DFT results

When Ta2PtAl in P4mm is calculated with DFT-r2SCAN, the formation enthalpy is -0.5 eV per atom. We ran DFT-r2SCAN on MgAu3Zn2 in Cmmm and found that its gold 5d occupation number per atom is 9.8, its E_F-referenced center of mass of the occupied Au 5d partial DOS is -5.12 eV, its zinc 3d occupation number per atom is 10 and its E_F-referenced center of mass of the occupied Zn 3d partial DOS is -7.88 eV.